First-principles data

When Al3Ir2Ca2 (space group C2/m, no. 12) is calculated with PET-MAD-S 1.6 (machine-learned potential), the shear modulus (Hill average) is 48.10 GPa, the Young's modulus (Hill average) is 120.3 GPa, the Poisson's ratio (Hill average) is 0.251, the longitudinal speed of sound in a polycrystal is 4.717 km/s, the transverse speed of sound in a polycrystal is 2.720 km/s and the elastic Debye temperature is 331.8 K.
When Cu4Zn2SnGeSeS3Te4 (space group Cm) is calculated with PET-OMat-S (machine-learned potential), the shear modulus (Hill average) is 23.29 GPa, the Young's modulus (Hill average) is 61.12 GPa, the highest zone-centre vibration of the computed cell is 283.1 cm⁻¹, the energy of mixing from Cu4Zn2Sn2SeS3Te4 and Cu4Zn2Ge2SeS3Te4 in the Cm structure is 5.203 meV/atom, the Poisson's ratio (Hill average) is 0.312 and the longitudinal speed of sound in a polycrystal is 3.991 km/s.